{"formula": "alpha-Al2O3", "sg": "R-3c", "case": "Co on Al's site, charge -2, spin 1, about C3 symmetry, nucleus: Co with 6 O at 2.04 to 2.18 Å, part of the defect and with the most spin", "xc": "HSE", "remark": "not checked against measurements", "⁵⁹Co nuclear quadrupole coupling constant [MHz]": 5.52, "asymmetry parameter η": 0.00}